Calculated properties

When the reaction O-Ni(dmap)* + H2O → O-Ni(OH)* + Hdmap (co-reactant's ligand exchange; following O-H* + Ni(dmap)2 → O-Ni(dmap)* + Hdmap; the grafted Ni is bonded to one O of the surface; dmap = 1-dimethylamino-2-propoxo) on hydroxylated α-cristobalite SiO$_{2}$(101) with 4.9 single silanols per nm² (1.63 nm² cell) is calculated with r²SCAN+rVV10 (remark: not checked against measurements; the reference surface isn't in its lowest form; the reference surface relaxed to a lower form), the adsorption energy before reaction (negative if bound) is -0.84 eV, the reaction energy (from the separated reactants to the separated products) is 1.25 eV, the reaction energy (from the separated reactants to the adsorbed products, before desorption) is -0.34 eV and the desorption energy of the gaseous product is 1.59 eV.